Simulation summary

compound & symmetry & system & method & remark & result \\
\hline
alpha-Al$_{2}$O$_{3}$ & - & interstitial H, charge 0, spin 1/2, about S6 symmetry, nucleus: O with 4 Al at 1.86 to 1.98 Å and 1 H at 2.03 Å, 2.03 Å from the atom with the most spin, mean of 6 alike & hybrid DFT (HSE06) & this charge is never the stable one & net p spin on the atom (in its PAW sphere) 0.042 electrons \\
atomic H adsorbed on Ru(0001), with a full layer of H in fcc hollows & - & coverage 0.99 per nm² & RPBE & - & shortest bond from adsorbate H to surface Ru 1.60 Å \\
Cl$_{2}$ adsorbed on the clean Mo(110) surface & - & coverage 0.89 per nm², reacted: split into 2 × Cl (on Mo), 1 Cl-Cl bond opened & vdW-DF2 & - & shortest bond from adsorbate Cl to surface Mo 2.58 Å \\
(10$\bar{1}$0) face of AlN whose topmost Al atoms each carry one NH$_{2}$ and whose topmost N atoms each carry one H & - & band of the rock of NH2 bonded to Al (6 modes per cell), computational cell 0.9 nm² in area & DFT (PBEsol) & - & harmonic wavenumber (intensity-weighted mean) 729 cm-1 \\
hole-induced peroxide defect (self-trapped holes, net charge +2) in amorphous In-Ga-Zn oxide of atomic ratio In:Ga:Zn = 2:3:1 & - & on atoms within a few Å of an O site at the top of the valence band, originally bonded to Ga at 1.79 Å, In at 2.06 Å, Fermi level at the conduction band minimum, against the perfect film & DFT (r2SCAN) & a learned potential made the glass; not checked against measurements, and a related check on crystals missed; one site in one model & formation energy (charge +2) 2.53 eV \\
the reaction Ni(acac)2(g) + 2 SiH3CH3(g) → NiSi2(s) + 2 CH3C(O)CHCCH2(g) + 2 HCHO(g) + 5 H2(g) & - & acac: acetylacetonate & RPBE//rev-vdW-DF2 & this method missed its lab check, putting depositions too far uphill & electronic reaction energy 5.80 eV; reaction free energy with each gas at 1 bar (200 °C) 0.94 eV; reaction free energy with each gas at 1 bar (300 °C) 0.11 eV; reaction free energy with each gas at 1 bar (400 °C) -0.74 eV \\
EI fragmentation GeCl(OH)$_{3}$ + e⁻ → [OH]⁺ + GeCl(OH)$_{2}$ + 2e⁻ (gas phase) & - & - & ωB97M-V//ωB97X-D3(BJ) & not checked against measurements & thermochemical threshold energy at 0 K 17.27 eV \\
isolated neutral Sc–In atom pair & - & most stable electronic state found, E = 0 for the dissociated atoms & scalar-relativistic ωB97M-V & not checked against measurements; the basis may hold a barely bound electron too tightly & interaction energy (0.25 Å apart) 10575.9 eV \\
TiBr$_{4}$(ads) on TiN(100) with N/Ti termination & - & - & RPBE//rev-vdW-DF2 & the same calculation in rev-vdW-DF2 missed its lab check on binding energies & harmonic free energy of adsorption at 10 Pa (200 °C) -0.51 eV; harmonic free energy of adsorption at 10 Pa (300 °C) -0.22 eV; harmonic free energy of adsorption at 10 Pa (400 °C) 0.06 eV \\
a-In-Ga-O (In:Ga = 2:1) containing an H_i defect & - & in charge state +1, bonded as H–O(Ga)2(In) with O–Ga 1.95, 2.03 Å and O–In 2.32 Å, next O 1.78 Å from H & DFT (r2SCAN) & a learned potential made the glass; this method's wavenumbers just missed their lab check & harmonic O-H stretch wavenumber 3148 cm-1; O-H bond length 0.994 Å; Bader charge of H 0.62 e \\
monoclinic HfO2 & P21/c & Sr on Hf's site, net spin 2 μB at charge +2 and 1 μB at charge +1, in a metastable form at charge +2 & hybrid DFT (HSE06) & the host also self-traps holes; from an extrapolated curve; such barriers missed their lab check, and real ones can be far lower & classical capture barrier from the configuration-coordinate curves (hole capture at charge +1) 0.19 eV; Marcus capture barrier (hole capture at charge +1) 0.21 eV \\
anatase TiO$_{2}$ & - & diffusion of interstitial Mg, path: the lowest for long-range travel, charge +2 & DFT (PBEsol) & not checked against measurements & lowest principal value of the saddle's elastic dipole less the ground state's orientation average (positive if it expands the crystal) -8.1 eV; middle principal value of the saddle's elastic dipole less the ground state's orientation average (positive if it expands the crystal) 4.0 eV; highest principal value of the saddle's elastic dipole less the ground state's orientation average (positive if it expands the crystal) 6.9 eV \\
As substituting for Si at the coincidence interface of tetragonal MoSi2(110) with β-Si3N4(0001) & - & one solute atom per 0.53 nm², matched at 3:1 surface cells, rotated by 29.9°, Si3N4 strained by 3.1% and 2.8% & RPBE & not checked against measurements; an idealized interface, with no sites tried inside the Si3N4 & segregation energy from a substitutional site in bulk MoSi2 (negative if bound) (most stable site) -0.95 eV \\
Pca2₁ HfO$_{2}$ with Y on 6.25% and Ta on 6.25% of the cation sites & - & Hf$_{28}$Y$_{2}$Ta$_{2}$O$_{64}$ SQS (one configuration), (001) film, in-plane strain -2% biaxial, single domain, long axis labelled 1, polarization axis labelled 3 with its sense taken from the fluorite parent & DFT-LDA & not checked against measurements & piezoelectric constant d33,f of a clamped film (along its normal) -2.26 pm/V \\
gas-phase ion-pair formation e⁻ + Ru(Me-amd) → Ru⁺ + Me-amd⁻ + e⁻ & - & Me-amd: N,N'-dimethylacetamidinato & PBE0-D3(BJ)//ωB97X-D3(BJ) & not checked against measurements; a ground state's spin is unsure; an atom's spin-orbit lowering may be too small & thermochemical threshold energy at 0 K 8.41 eV \\
the gas-phase reaction Zn(thd)2 → Zn(thd) + thd & - & thd: 2,2,6,6-tetramethyl-3,5-heptanedionato & a collision-limit estimate on r2SCAN-D4//PBE0-D3(BJ) & not checked against measurements & log10 of an upper bound on the high-pressure rate constant in s⁻¹ (200 °C) -23.6; log10 of an upper bound on the high-pressure rate constant in s⁻¹ (300 °C) -15.6; log10 of an upper bound on the high-pressure rate constant in s⁻¹ (400 °C) -10.0 \\